First-principles data

DFT (LDA) run on CuIr2P2I2 (space group F-43m) (remark: doubtful) finished: density of states within about 0.4 eV of the Fermi level = 0.501 states/eV per atom
DFT-PBEsol run on ruthenium cobalt nickel silicide RuCo₂NiSi₈ (space group Cmmm, No. 65), -2% biaxial strain in the (001) plane finished: density of states within about 0.4 eV of the Fermi level = 0.315 states/eV per atom, energy relative to the unstrained cell = 9.716 meV/atom, mean in-plane stress, positive in tension = -6.061 GPa
DFT-r2SCAN run on copper indium aluminum oxide CuIn₂Al₃O₈ (space group Cm, No. 8), +1.6% biaxial strain in the (001) plane (remark: doubtful) finished: density of states within about 0.4 eV of the Fermi level = 0.095 states/eV per atom
RPBE run on tungsten chromium oxide WCrO₄ (space group Cmmm, No. 65), +0.5% uniaxial strain along [001] (remark: doubtful) finished: density of states within about 0.4 eV of the Fermi level = 0.187 states/eV per atom
LAK run on LiMg2Mn3O8 (space group R3m) finished: density of states within about 0.4 eV of the Fermi level = 0.239 states/eV per atom, spin polarisation near the Fermi level = -41.56 %, largest spin moment on one atom = 2.603 μB
PBE+D3(BJ) run on ordered W₀.₅Mo₀.₅Te₂ (space group P2₁/m, No. 11), +4.5% shear strain between [100] and [010] finished: density of states within about 0.4 eV of the Fermi level = 0.335 states/eV per atom, energy relative to the unstrained cell = 8.256 meV/atom, shear stress = 2.403 GPa
PBE+D3(BJ) run on Na₆Te₅O (space group P31m, No. 157) (remark: doubtful) finished: density of states within about 0.4 eV of the Fermi level = 0.328 states/eV per atom
DFT-PBE run on ordered Si₁.₅Ge₀.₅C (space group Cm, No. 8) finished: density of states within about 0.4 eV of the Fermi level = 0.148 states/eV per atom
DFT (LDA) run on NbW2MoS8 (space group Pmm2), +3% biaxial strain in the (010) plane, other dimensions held finished: density of states within about 0.4 eV of the Fermi level = 0.227 states/eV per atom, energy relative to the unstrained cell = 27.01 meV/atom, mean in-plane stress, positive in tension = 7.970 GPa
SCAN run on PbGeCSi (space group P3m1), at 6 GPa finished: density of states within about 0.4 eV of the Fermi level = 0.194 states/eV per atom
DFT-PBE run on HfNbC2 (space group Fmmm) finished: density of states within about 0.4 eV of the Fermi level = 0.288 states/eV per atom, energy relative to the Pmmn order = -2.941 meV/atom
WC run on hafnium tantalum niobium nitride HfTaNbN₃ (space group P2₁/m, No. 11), -2.4% uniaxial strain along [100] finished: density of states within about 0.4 eV of the Fermi level = 0.307 states/eV per atom
DFT-PBEsol run on LuNi4P2 (space group P42/mnm) finished: density of states within about 0.4 eV of the Fermi level = 0.673 states/eV per atom
DFT-PBE run on zirconium tantalum nitride ZrTa₂N₃ (space group C2/m, No. 12), at 2.5 GPa finished: density of states within about 0.4 eV of the Fermi level = 0.386 states/eV per atom
DFT-r2SCAN run on titanium vanadium silicide Ti₃VSi₈ (space group Cm, No. 8) finished: density of states within about 0.4 eV of the Fermi level = 0.331 states/eV per atom
DFT (LDA) run on platinum bismuth antimonide Pt₄Bi₇Sb (space group R3, No. 146) finished: density of states within about 0.4 eV of the Fermi level = 0.393 states/eV per atom